orthorhombic NaMnVO4 (sodium manganese vanadium oxide) in No. 62 by r²SCAN+U → ρ_calc 3.70 g/cm^3, decomposition energy (negative if stable) -14 meV per atom
scheelite-type CaMoO4 in I41/a by r2SCAN meta-GGA → ρ_calc 4.27 g/cm^3, decomposition energy (negative if stable) -186 meV per atom, crystal binding energy relative to isolated atoms 5.93 eV/atom; vs experiment: density 4.255 g/cm³ (single crystal, 298 K)